{"compound": "wurtzite AlSb", "space_group": "P63mc", "system": "(10-10) surface, ending in AlSb over AlSb, from the bulk band edges", "method": "r2SCAN+rVV10", "ionisation energy [eV]": 5.0, "experiment": "AlSb (phase not stated): ionisation energy 5.22 eV (photothreshold)"}
{"compound": "ScAlCO", "space_group": "P63mc", "system": "(11-20) surface, ending in ScAlCO over ScAlCO, from the bulk band edges", "method": "hybrid DFT (HSE06)", "ionisation energy [eV]": 4.6}
{"compound": "Al7BN8", "space_group": "Cm, monoclinic", "system": "(021) face, terminated by N over Al4N3, from the bulk band edges", "method": "hybrid DFT (HSE06)", "ionisation energy [eV]": 5.7}
{"compound": "Ba2La2CoTe2O12", "space_group": "R-3, rhombohedral", "system": "(01-15) face, terminated by LaO2 over Ba, from the bulk band edges", "method": "r2SCAN+U", "ionisation energy [eV]": 5.0}
{"compound": "Cs2Bi2MnS5", "space_group": "Pnma", "system": "(100) surface, ending in Cs over Cs and S, from the bulk band edges", "method": "hybrid DFT (HSE06)", "ionisation energy [eV]": 2.9}
{"compound": "C21H13CdNO4", "space_group": "P-1, triclinic", "system": "(100) face, terminated by H (out of C2H) over 2 C (out of C2H) and C2OH, from the bulk band edges", "method": "r2SCAN+rVV10", "ionisation energy [eV]": 6.3}
{"compound": "TbPS4", "space_group": "I41/acd", "system": "(112) surface, ending in S over half a plane of S and S, from the bulk band edges", "method": "hybrid DFT (HSE06)", "remark": "4f levels left out", "ionisation energy [eV]": 7.2}
{"compound": "Ba6Si2O", "space_group": "P21/c, monoclinic", "system": "(001) face, terminated by half a plane of O over 2 Ba, from the bulk band edges", "method": "hybrid DFT (HSE06)", "ionisation energy [eV]": 2.3}
{"compound": "CsSb2F7", "space_group": "C2/c", "system": "(11-1) surface, ending in F over F, from the bulk band edges", "method": "hybrid DFT (HSE06)", "ionisation energy [eV]": 7.6}
{"compound": "FeHfSbO6", "space_group": "P42nm, tetragonal", "system": "(100) face, terminated by 3 O over FeHfSb, from the bulk band edges", "method": "hybrid DFT (HSE06)", "ionisation energy [eV]": 9.0}
{"compound": "ZnB9N", "space_group": "R-3m, rhombohedral", "system": "(10-11) face, terminated by 3 B over B, from the bulk band edges", "method": "DFT (r2SCAN)", "ionisation energy [eV]": 4.6}
{"compound": "Ge-fresnoite (Ba2TiGe2O8)", "space_group": "P4bm, tetragonal", "system": "(110) face, terminated by GeO over 2 O, from the bulk band edges", "method": "hybrid DFT (HSE06)", "ionisation energy [eV]": 7.6}